compound & symmetry & method & result \\
\hline
BaCo(SO4)2 & P-1 & r²SCAN+U & 11 component of the elastic stiffness tensor in Voigt notation 81.9 GPa; 12 component of the elastic stiffness tensor in Voigt notation 41.1 GPa; 13 component of the elastic stiffness tensor in Voigt notation 31.4 GPa; 22 component of the elastic stiffness tensor in Voigt notation 120 GPa; 23 component of the elastic stiffness tensor in Voigt notation 52.0 GPa; 33 component of the elastic stiffness tensor in Voigt notation 105 GPa \\
FeGa3 intermetallic & P42/mnm & r²SCAN shifted to the HSE06 gap & ordinary refractive index at 589 nm 4.83; index of refraction along c at a wavelength of 589 nm 4.09 \\
cesium silver selenide (CsAgSe4) & P212121 & r²SCAN+rVV10 & Se–Se nearest-neighbor distance 2.36 Å; minimum Ag–Se interatomic distance 2.61 Å; minimum Cs–Se interatomic distance 3.60 Å \\
Ti3Ni2Rh intermetallic & P4/mmm & r2SCAN & average volume per atom 13.9 Å³/atom \\
Ca2GeP2 & P21/c & r2SCAN & 46 component of the elastic stiffness tensor in Voigt notation -7.1 GPa \\
potassium calcium plutonium bromide (KCaPuBr6) & P-31c & HSE06 & computed energy band gap 3.60 eV \\
Ba2NiCuSb2 & P-6m2 & r²SCAN+rVV10 & net spin moment 0.02 Bohr magnetons per atom \\
BaMg2PtGa intermetallic & I4mm & r2SCAN & imaginary part of the interband dielectric function at 3 eV 8.2; imaginary part of the interband dielectric function at 5 eV 4.9 \\
Pa2Se4Br & Ima2 & r²SCAN+rVV10 & formation energy -1.54 eV atom⁻¹ \\
sodium silver palladium selenide (NaAgPdSe2) & Cmc21 & r2SCAN & formation energy -0.59 eV atom⁻¹ \\
titanium gallium hydride (Ti3GaH) & Pm-3m & r2SCAN & R at λ = 450 nm 47 %; R at λ = 550 nm 52 %; R at λ = 633 nm 55 %; R at λ = 650 nm 56 % \\
Zr2Zn intermetallic & I4/mcm & r2SCAN & volume-normalised absorption cross-section of a small spherical particle in water over 400–700 nm 15 μm²/μm³; volume-normalised absorption cross-section of a small spherical particle in water over 700–1350 nm 3.8 μm²/μm³ \\